{"formula": "Sb3AsS6", "sg": "Pmc2_1", "xc": "r2SCAN+rVV10", "first-order pressure coefficient of the electronic gap [meV/GPa]": -27.6, "computed slope of Eg versus the natural logarithm of volume [eV]": 0.66, "computed volume deformation potential of the minimum direct band gap [eV]": 0.31, "K [GPa]": 24.0}
{"formula": "C4H13N3NiO6V2", "sg": "P-1", "xc": "r2SCAN+rVV10", "first-order pressure coefficient of the electronic gap [meV/GPa]": -109, "computed slope of Eg versus the natural logarithm of volume [eV]": 1.94, "computed volume deformation potential of the minimum direct band gap [eV]": 1.94, "logarithmic volume derivative of the magnetic moment": -0.03, "K [GPa]": 17.7}
{"formula": "TlF (thallium(I) fluoride)", "sg": "P4/nmm", "xc": "r2SCAN+rVV10", "first-order pressure coefficient of the electronic gap [meV/GPa]": -114, "computed slope of Eg versus the natural logarithm of volume [eV]": 2.78, "computed volume deformation potential of the minimum direct band gap [eV]": 2.01, "K [GPa]": 24.3, "observed": "TlF (Pbcm): bulk modulus 19.1 GPa"}
{"formula": "SnTeSe4", "sg": "C2/m", "xc": "r2SCAN+rVV10", "first-order pressure coefficient of the electronic gap [meV/GPa]": -111, "computed slope of Eg versus the natural logarithm of volume [eV]": 2.92, "computed volume deformation potential of the minimum direct band gap [eV]": -0.47, "K [GPa]": 26.3}
{"formula": "fischesserite (Ag3AuSe2)", "xc": "r²SCAN", "first-order pressure coefficient of the electronic gap [meV/GPa]": 24.2, "computed slope of Eg versus the natural logarithm of volume [eV]": -1.38, "computed volume deformation potential of the minimum direct band gap [eV]": -1.38, "K [GPa]": 56.8}
{"formula": "Sc2In4O9", "sg": "P-3c1", "xc": "r²SCAN", "first-order pressure coefficient of the electronic gap [meV/GPa]": 33.0, "computed slope of Eg versus the natural logarithm of volume [eV]": -5.91, "computed volume deformation potential of the minimum direct band gap [eV]": -5.98, "K [GPa]": 179}
{"formula": "Ba5P3H", "sg": "P63/mcm", "xc": "r2SCAN+rVV10", "first-order pressure coefficient of the electronic gap [meV/GPa]": -24.9, "computed slope of Eg versus the natural logarithm of volume [eV]": 0.89, "computed volume deformation potential of the minimum direct band gap [eV]": 0.89, "K [GPa]": 35.6}
{"formula": "CaSn2O4", "sg": "Imma", "xc": "r²SCAN", "first-order pressure coefficient of the electronic gap [meV/GPa]": -108, "computed slope of Eg versus the natural logarithm of volume [eV]": 8.10, "K [GPa]": 74.8}
{"formula": "GdTi2O5", "sg": "Pbam", "xc": "r2SCAN+U", "first-order pressure coefficient of the electronic gap [meV/GPa]": -14.6, "computed slope of Eg versus the natural logarithm of volume [eV]": 2.24, "computed volume deformation potential of the minimum direct band gap [eV]": 1.93, "logarithmic volume derivative of the magnetic moment": 0.08, "K [GPa]": 154}
{"formula": "Sn(SeO3)2 (tin(IV) selenite)", "sg": "Pa-3", "xc": "r²SCAN", "first-order pressure coefficient of the electronic gap [meV/GPa]": 126, "computed slope of Eg versus the natural logarithm of volume [eV]": -5.17, "K [GPa]": 41.2}
{"formula": "InGaSeS2", "sg": "Cmc2_1", "xc": "r2SCAN+rVV10", "first-order pressure coefficient of the electronic gap [meV/GPa]": -9.6, "computed slope of Eg versus the natural logarithm of volume [eV]": 0.31, "computed volume deformation potential of the minimum direct band gap [eV]": 0.82, "K [GPa]": 32.6}
{"formula": "V5W3O20", "sg": "P-1", "xc": "r2SCAN+U", "first-order pressure coefficient of the electronic gap [meV/GPa]": -14.9, "computed slope of Eg versus the natural logarithm of volume [eV]": 1.63, "computed volume deformation potential of the minimum direct band gap [eV]": 1.58, "logarithmic volume derivative of the magnetic moment": 0.17, "K [GPa]": 109}
{"formula": "BiZnVO5", "sg": "P21/c", "xc": "r²SCAN", "first-order pressure coefficient of the electronic gap [meV/GPa]": -2.3, "computed slope of Eg versus the natural logarithm of volume [eV]": 0.17, "computed volume deformation potential of the minimum direct band gap [eV]": 0.03, "K [GPa]": 72.4}
{"formula": "BiGaTe", "sg": "Pm", "xc": "r2SCAN+rVV10", "first-order pressure coefficient of the electronic gap [meV/GPa]": -124, "computed slope of Eg versus the natural logarithm of volume [eV]": 2.51, "computed volume deformation potential of the minimum direct band gap [eV]": 1.80, "K [GPa]": 20.3}
{"formula": "SrNbAsO6", "sg": "P312", "xc": "r²SCAN", "first-order pressure coefficient of the electronic gap [meV/GPa]": 15.2, "computed slope of Eg versus the natural logarithm of volume [eV]": -1.49, "computed volume deformation potential of the minimum direct band gap [eV]": -0.65, "K [GPa]": 98.0}
{"formula": "LiTaO3 (lithium tantalate)", "sg": "Cmcm", "xc": "r²SCAN", "first-order pressure coefficient of the electronic gap [meV/GPa]": 15.6, "computed slope of Eg versus the natural logarithm of volume [eV]": -2.29, "computed volume deformation potential of the minimum direct band gap [eV]": -2.37, "K [GPa]": 147, "observed": "LiTaO3 (R3c): bulk modulus 125.9 GPa (single crystal, 298 K, constant E, Reuss value from measured single-crystal elastic constants)"}
{"formula": "Pb4TiO6", "sg": "Cc", "xc": "r²SCAN", "first-order pressure coefficient of the electronic gap [meV/GPa]": -76.2, "computed slope of Eg versus the natural logarithm of volume [eV]": 2.38, "computed volume deformation potential of the minimum direct band gap [eV]": 2.24, "K [GPa]": 31.2}
{"formula": "RbSc(SO4)2", "sg": "P-3m1", "xc": "r²SCAN", "first-order pressure coefficient of the electronic gap [meV/GPa]": 9.8, "computed slope of Eg versus the natural logarithm of volume [eV]": -0.24, "computed volume deformation potential of the minimum direct band gap [eV]": -0.60, "K [GPa]": 24.6}
{"formula": "tetragonal manganese metasilicate garnet", "xc": "r2SCAN+U", "first-order pressure coefficient of the electronic gap [meV/GPa]": 15.0, "computed slope of Eg versus the natural logarithm of volume [eV]": -2.51, "computed volume deformation potential of the minimum direct band gap [eV]": -2.20, "logarithmic volume derivative of the magnetic moment": 0.06, "K [GPa]": 168, "observed": "MnSiO3 (clinopyroxene P21/c): bulk modulus 102 GPa"}
{"formula": "NiGa2Se4", "sg": "P-3m1", "xc": "r2SCAN+rVV10", "first-order pressure coefficient of the electronic gap [meV/GPa]": 54.1, "computed slope of Eg versus the natural logarithm of volume [eV]": -1.98, "computed volume deformation potential of the minimum direct band gap [eV]": -2.00, "logarithmic volume derivative of the magnetic moment": 0.17, "K [GPa]": 36.5}
{"formula": "Ba3Bi2S7", "sg": "C2/m", "xc": "r2SCAN+rVV10", "first-order pressure coefficient of the electronic gap [meV/GPa]": -31.0, "computed slope of Eg versus the natural logarithm of volume [eV]": 1.12, "computed volume deformation potential of the minimum direct band gap [eV]": 1.74, "K [GPa]": 36.0}
{"formula": "V4OF11", "sg": "P1", "xc": "r2SCAN+U", "first-order pressure coefficient of the electronic gap [meV/GPa]": -28.9, "computed slope of Eg versus the natural logarithm of volume [eV]": 0.70, "logarithmic volume derivative of the magnetic moment": 0.04, "K [GPa]": 24.1}
{"formula": "C14H10CdN2O5", "sg": "P2/c", "xc": "r2SCAN+rVV10", "first-order pressure coefficient of the electronic gap [meV/GPa]": -62.3, "computed slope of Eg versus the natural logarithm of volume [eV]": 0.87, "computed volume deformation potential of the minimum direct band gap [eV]": 0.87, "K [GPa]": 13.9}
{"formula": "Y3CuSiSe7", "sg": "P6_3", "xc": "r²SCAN", "first-order pressure coefficient of the electronic gap [meV/GPa]": -50.7, "computed slope of Eg versus the natural logarithm of volume [eV]": 2.96, "computed volume deformation potential of the minimum direct band gap [eV]": 2.46, "K [GPa]": 58.3}